- Cs2ThCl4IBr (space group Cm): SCAN+rVV10 (remark: doubtful) hole conductivity effective mass (directional harmonic mean) 4.806 m0
- RhTaO4 (space group I41md, no. 109): DFT (LDA) mean atomic volume 10.9 Å^3/atom